Calculated properties

MgAgAs (F-43m) by r2SCAN → calculated density 5.70 g/cm^3, cohesive energy Ec 2.74 eV per atom, D(EF) 0.052 per eV per atom
K4H (P-3m1, #164) by r2SCAN → resistivity ρ at 300 K 11.2 μΩ cm
Heusler ScPd2Ga by r²SCAN, from the Fermi surface → average plasma frequency 6.01 eV
CsAu2PS4 (C2, #5) by r²SCAN+rVV10 → net magnetization 0.00 μB per atom
Ba2PtBi2 (Immm), wavelength: 633, thickness: 10 by PBEsol, for the best-conducting or the mean polarisation (remark: above a zero of ε1 at 0.55 eV that is too damped to count) → first plasmon energy Ep (best-conducting or mean polarisation) 9.15 eV
TiOF2 (P3121) by r²SCAN, of the electrons alone, at long wavelengths → RI 1.849, optical anisotropy Δn 0.176
BaMg2Cd2 (P4/nmm, #129) by r2SCAN → net magnetization 0.00 μB per atom
L21 ScPd2In by linear response in PBEsol → electron-phonon coupling strength 0.47
LiMgGa (P-3m1, #164) by r2SCAN → V/N 17.7 Å^3/atom
IrTe3 (P-31m, #162) by rev-vdW-DF2 → calculated bandgap 0.00 eV
CaPbPoTe (P4/mmm) by HSE06 → calculated Eg^dir 0.97 eV
CaLu2Se4 (R-3m) by HSE06+D3 → V/N 25.4 Å^3/atom
NaBa2O (Cmme) by PBEsol → electrical resistivity anisotropy ratio (max/min) 1.62, ρph(300 K) along the most conductive axis 24.17 μΩ cm, 300 K nanowire resistivity for a square cross section 8 nm on a side 45.9 μΩ cm
LiSi2N3 (Cmc21, #36) by BEEF-vdW → V/N 9.8 Å^3/atom
Li4GeSi (R3m) by PBEsol → logarithmic average phonon frequency ω_log 19.6 meV, product λ⟨ω²⟩ of EPC constant and mean square phonon frequency 188 meV²
Ga2(CN2)3 (R-3c, #167) by r2SCAN (remark: without LO-TO splitting) → highest Γ-point phonon frequency 2275 1/cm